Simulation summary

Formula & Space group & System & Theory & Perpendicular strain ε$_{⊥}$ along the (0001) normal [%] \\
\hline
Cu$_{2}$Pd$_{4}$YSi & R$\bar{3}$m & biaxial ε$_{∥}$ = +1.5%, (0001) plane & r2SCAN & -1.650 \\
MnGa$_{4}$CuSe$_{8}$ & R3m & biaxial ε$_{∥}$ = +4.5%, (0001) plane & PBEsol & -2.961 \\
RbBrCl$_{2}$ & R$\bar{3}$m & biaxial ε$_{∥}$ = -2%, (0001) plane & HSE06 & 0.814 \\
AlRe$_{8}$Ti$_{3}$ & P3m1 & biaxial ε$_{∥}$ = -3%, (0001) plane & r2SCAN & 3.035 \\